First-principles data

Formula	Symmetry	System	Method	Remark	Result
hexagonal iron gallium germanide Fe6GaGe	P-6m2	-3% biaxial strain in the (0001) plane, other dimensions held	PBEsol+DMFT	-	maximum dynamically screened moment of a d shell in the paramagnetic state 1.425 μ_B; largest equal-time local magnetic moment of any d shell 2.158 μ_B; quasiparticle mass renormalization 3.594
Sc3CrN4	P2/c	on the lattice of Sc3MoN4	PBEsol+DMFT	-	maximum dynamically screened moment of a d shell in the paramagnetic state 2.853 μ_B; largest equal-time local magnetic moment of any d shell 3.090 μ_B
tetragonal Ni-Fe compound Ni3Fe4	I4/mmm	-	PBEsol+DMFT	-	maximum dynamically screened moment of a d shell in the paramagnetic state 2.083 μ_B; largest equal-time local magnetic moment of any d shell 2.500 μ_B
Fe6NiPtN2	P4/mmm	P4/mmm order with 33% unlike pairs	PBEsol+DMFT	-	maximum dynamically screened moment of a d shell in the paramagnetic state 2.124 μ_B; largest equal-time local magnetic moment of any d shell 2.546 μ_B; quasiparticle mass renormalization 4.298
SnVMoS6	P3m1	-	PBEsol+DMFT	-	maximum dynamically screened moment of a d shell in the paramagnetic state 0.756 μ_B; largest equal-time local magnetic moment of any d shell 1.892 μ_B; quasiparticle mass renormalization 1.612
Ti3RuCoCu	I4/mmm	I4/mmm order with 80% unlike pairs	PBEsol+DMFT	-	maximum dynamically screened moment of a d shell in the paramagnetic state 0.418 μ_B; largest equal-time local magnetic moment of any d shell 1.635 μ_B; quasiparticle mass renormalization 1.373
CrO	P42/mmc	on the lattice of CuO	PBEsol+DMFT	-	maximum dynamically screened moment of a d shell in the paramagnetic state 3.728 μ_B; largest equal-time local magnetic moment of any d shell 3.817 μ_B
tetragonal copper manganese hafnium sulfide Cu2MnHfS4	I-42m	+1% biaxial strain in the (010) plane	PBEsol+DMFT	-	maximum dynamically screened moment of a d shell in the paramagnetic state 4.766 μ_B; largest equal-time local magnetic moment of any d shell 4.792 μ_B
orthorhombic Ni-Ag compound Ni2Ag3	Immm	on the lattice of Ni2Cu3	PBEsol+DMFT	-	maximum dynamically screened moment of a d shell in the paramagnetic state 0.166 μ_B; largest equal-time local magnetic moment of any d shell 0.949 μ_B; quasiparticle mass renormalization 1.661
hexagonal Mn-Sn compound Mn3Sn	P63/mmc	at 6 GPa	PBEsol+DMFT	-	maximum dynamically screened moment of a d shell in the paramagnetic state 1.876 μ_B; largest equal-time local magnetic moment of any d shell 2.594 μ_B
rhombohedral Mn-Ir-Co compound Mn4Ir2Co	R-3m	on the lattice of Ti4Ir2Co	PBEsol+DMFT	-	maximum dynamically screened moment of a d shell in the paramagnetic state 4.027 μ_B; largest equal-time local magnetic moment of any d shell 4.125 μ_B
rhombohedral Mg-Rh-Pt-Au compound Mg4Rh2PtAu	R-3m	+1% biaxial strain in the (0001) plane	PBEsol+DMFT	-	maximum dynamically screened moment of a d shell in the paramagnetic state 0.027 μ_B; largest equal-time local magnetic moment of any d shell 0.962 μ_B; quasiparticle mass renormalization 1.046
hexagonal hafnium nickel arsenide Hf6NiAs2	P-62m	-	PBEsol+DMFT	-	maximum dynamically screened moment of a d shell in the paramagnetic state 0.055 μ_B; largest equal-time local magnetic moment of any d shell 1.075 μ_B; quasiparticle mass renormalization 1.022
monoclinic Co-Cu-Al compound Co3CuAl4	P2/m	+3.6% uniaxial strain along [001], other dimensions held	PBEsol+DMFT	-	maximum dynamically screened moment of a d shell in the paramagnetic state 0.228 μ_B; largest equal-time local magnetic moment of any d shell 1.365 μ_B; quasiparticle mass renormalization 1.410
rhombohedral copper gallium manganese selenide CuGa4MnSe8	R3m	+4.5% biaxial strain in the (0001) plane, other dimensions held	PBEsol+DMFT	-	maximum dynamically screened moment of a d shell in the paramagnetic state 3.949 μ_B; largest equal-time local magnetic moment of any d shell 4.067 μ_B
orthorhombic Ti-Mn-Fe-Pt compound TiMnFePt	Pmmm	-	PBEsol+DMFT	-	maximum dynamically screened moment of a d shell in the paramagnetic state 3.184 μ_B; largest equal-time local magnetic moment of any d shell 3.424 μ_B
tetragonal Nb-Rh-In compound Nb2Rh2In	I4/mmm	-	PBEsol+DMFT	-	maximum dynamically screened moment of a d shell in the paramagnetic state 0.116 μ_B; largest equal-time local magnetic moment of any d shell 1.718 μ_B; quasiparticle mass renormalization 1.126
tetragonal NbO (niobium(II) oxide)	P4/nmm	-	PBEsol+DMFT	-	maximum dynamically screened moment of a d shell in the paramagnetic state 0.142 μ_B; largest equal-time local magnetic moment of any d shell 1.582 μ_B; quasiparticle mass renormalization 1.125
tetragonal iron platinum silicide Fe3Pt4Si	I4/mmm	on the lattice of Fe3Co4Si	PBEsol+DMFT	-	maximum dynamically screened moment of a d shell in the paramagnetic state 1.990 μ_B; largest equal-time local magnetic moment of any d shell 2.379 μ_B; quasiparticle mass renormalization 3.866
monoclinic lanthanum copper oxide La4CuO7	C2/m	-	PBEsol+DMFT	-	maximum dynamically screened moment of a d shell in the paramagnetic state 0.100 μ_B; largest equal-time local magnetic moment of any d shell 0.742 μ_B; quasiparticle mass renormalization 1.406
cubic hafnium ruthenium carbide HfRu3C	Pm-3m	-	PBEsol+DMFT	-	maximum dynamically screened moment of a d shell in the paramagnetic state 0.072 μ_B; largest equal-time local magnetic moment of any d shell 1.521 μ_B; quasiparticle mass renormalization 1.173
orthorhombic iron cobalt germanide FeCo3Ge	Cmcm	at 2 GPa	PBEsol+DMFT	-	maximum dynamically screened moment of a d shell in the paramagnetic state 2.507 μ_B; largest equal-time local magnetic moment of any d shell 2.723 μ_B
rhombohedral Fe-Co-Ni compound Fe5CoNi	R3m	+4.5% biaxial strain in the (10-10) plane	PBEsol+DMFT	doubtful: the cells may differ in a second way, such as a distortion that only some of them made, so their differences needn't come from the stated change	maximum dynamically screened moment of a d shell in the paramagnetic state 1.549 μ_B
tetragonal lead vanadium oxide Pb2VO4	I4/mmm	-	PBEsol+DMFT	-	maximum dynamically screened moment of a d shell in the paramagnetic state 0.715 μ_B; largest equal-time local magnetic moment of any d shell 1.594 μ_B; quasiparticle mass renormalization 2.138